DFT results

Formula & System & Functional & Remark & Result \\
\hline
pristine iridium (111) substrate & Al atom (in C2H6Al; bonded to 2 C, and to 3 Ir of the surface) of the adsorbed product of the step AlHMe2 → AlMe2* + H*, coverage 0.98 per nm² & r2SCAN+rVV10 & the product may have lower forms & shortest bond length Al-C 1.94 Å; longest bond length Al-C 2.32 Å; shortest bond length Al-Ir (to the surface) 2.46 Å; longest bond length Al-Ir (to the surface) 2.61 Å; height above the adsorbate-free surface's top heavy atom 2.0 Å \\
amorphous HfO2 with 6.7 F per nm² & Al atom (bonded to 2 C and Cl, and to O of the surface) of intact adsorbed AlMe2Cl, coverage 0.84 per nm² & r2SCAN+rVV10 & one small patch, and a learned potential made the glass; the surface is metastable, as it has a lower form & shortest bond length Al-C 1.93 Å; longest bond length Al-C 1.97 Å; bond length Al-Cl 2.28 Å; bond length Al-O (to the surface) 1.88 Å; height above the adsorbate-free surface's top heavy atom -1.2 Å \\